DFT results

[rev-vdW-DF2] CH3NC(CH3)(O)NCH3 adsorbed on Rh(111): minimum bond length from adsorbed-species nitrogen to surface rhodium = 2.07 angstrom, minimum bond length from adsorbed-species oxygen to surface rhodium = 1.99 angstrom, d_max(C-N) within the adsorbate = 1.56 angstrom, C–C bond length in the adsorbate = 1.53 angstrom, intra-adsorbate C–O bond length = 1.34 angstrom